Computed values

crystal & space group & system & method & volume [Å³/atom] \\
\hline
cubic Sr8RuIr3 & Pm-3m & uniaxial [111] strain of +2% & HISS & 31.8 \\
cubic V2Rh & Fd-3m & - & DFT-r2SCAN & 13.2 \\
trigonal Si2GeSn & P3m1 & -1% (10-10) biaxial strain & DFT-PBEsol & 23.6 \\
cubic molybdenum dinitride & Fd-3m & - & DFT-HSE06 & 24.9 \\